{"formula": "Co1 Ni1 Ru1 (100)", "sg": "C2/m, No. 12", "case": "20.9 Å thick layer", "xc": "DFT (LDA)", "remark": "doubtful: it includes the strain energy of another functional's geometry", "surface energy [J/m²]": 3.11}
{"formula": "Pd1 Si1 Ti1 (110)", "sg": "Pnma, No. 62", "case": "9.7 Å thick layer", "xc": "hybrid DFT (HSE06)", "remark": "doubtful: it includes the strain energy of another functional's geometry", "surface energy [J/m²]": 2.25}
{"formula": "Ag2 Au6 In1 (100)", "sg": "C2/m, No. 12", "case": "8.7 Å thick layer", "xc": "hybrid DFT (HSE06)", "remark": "doubtful: it includes the strain energy of another functional's geometry", "surface energy [J/m²]": 0.94}
{"formula": "Al1 Au2 Mg1 Zn1 (11-20)", "sg": "P3m1, No. 156", "case": "6.7 Å thick layer", "xc": "DFT (PBEsol)", "surface energy [J/m²]": 0.99}
{"formula": "Ga1 Pt2 Si1 (001)", "sg": "P21/m, No. 11", "case": "18.7 Å thick layer", "xc": "WC", "remark": "doubtful: it includes the strain energy of another functional's geometry", "surface energy [J/m²]": 1.57}
{"formula": "Au4 Ca5 Pd1 (110)", "sg": "P4/mmm, No. 123", "case": "7.5 Å thick layer", "xc": "PET-OMAD-S (machine-learned potential)", "surface energy [J/m²]": 0.66}
{"formula": "F2 O4 Pb2 S1 (001)", "sg": "C2/c, No. 15", "case": "16.4 Å thick layer", "xc": "DFT (PBEsol)", "surface energy [J/m²]": 0.29}
{"formula": "B1 Rh3 Sn1 (100)", "sg": "P4/mbm, No. 127", "case": "11.4 Å thick layer", "xc": "r²SCAN+SOC", "remark": "doubtful: it includes the strain energy of another functional's geometry", "surface energy [J/m²]": 1.74}